Calculated properties

Task: estimate the LAK on r2SCAN geometries result for an O atom (bonded to 1 In and 2 Ga; 3.20 Å from the defect) at interstitial H (charge +1; as a hydroxyl; nearest metals Zn at 2.2 Å, Ga at 2.4 Å, In at 2.7 Å, Ga at 2.8 Å and In at 2.9 Å) in amorphous-phase InGaZnO4 (remark: such values missed their lab check; a learned potential made the glass).
Answer: ¹⁷O quadrupolar coupling constant C_Q 4.92 MHz